DFT results

- BiGeTe3 in P-31m: optB86b-vdW ρ 6.54 g/cm3, signed distance to the hull of all other phases (positive above) 12 meV per atom
- strontium zirconium selenide in Pnma: DFT (r2SCAN) B_0 49 GPa
- TiHf2C2 in C2/m: DFT (r2SCAN) B_0 187 GPa
- BaZn2O3 in Cmc21: DFT (r2SCAN) net spin moment 0.00 μB/atom
- Ti3ON3 in I-43m: DFT (r2SCAN) rigidity modulus 125.3 GPa, Young modulus 304 GPa
- alpha-cristobalite germanium(IV) oxide in P41212: DFT (r2SCAN) rigidity modulus 26 GPa, Young modulus 54 GPa; vs measured: GeO2 (amorphous): Young's modulus 43 GPa; GeO2 (amorphous, vitreous): shear modulus 18.1 GPa (298 K)
- CuBa2SeO6 in I4/mmm: hybrid DFT (HSE06) enthalpy of formation -1.58 eV/atom
- Cs2Se3 in Cmc21: r2SCAN+rVV10 rigidity modulus 8 GPa, Young modulus 19 GPa
- chalcopyrite cadmium tin diphosphide: AMSET (on r2SCAN's bands) electron mobility in the cell 3322.7 cm² V⁻¹ s⁻¹, hole mobility in the cell 230.7 cm² V⁻¹ s⁻¹
- Pb2Ag3K2O6 in P-31m: DFT (r2SCAN) net spin moment 0.00 μB/atom
- DyPt2Si2 in I4/mmm: DFT (r2SCAN) (remark: 4f moments left out) net spin moment 0.00 μB/atom
- K2S3 in Cmc21: diffusion Monte Carlo on cohesion (with LDA's fixed nodes) E_coh (DMC) 3.05 eV/atom
- Co3FeGe in R3m: DFT (r2SCAN) first-step sulfur uptake by weight of starting material 10.5 %
- Ni3Ca2Li3N3 in P-62m: DFT (r2SCAN) rigidity modulus 25 GPa, Young modulus 68 GPa
- Sn2TeSe in R-3m: DFT (r2SCAN) rigidity modulus 30.9 GPa, Young modulus 76 GPa
- CuCo8Zr3 in R3m: PBEsol+DMFT at 600 K with a fixed double counting, paramagnetic paramagnetic DMFT band gap 0.0 eV, DMFT mass enhancement 1.66, Sommerfeld coefficient γ per formula unit from DMFT 50.0 mJ/(mol K²), largest DMFT instantaneous on-site magnetic moment (z component) 1.51 Bohr magnetons, largest PM-state long-lived site magnetic moment along one axis calculated with DMFT 0.40 Bohr magnetons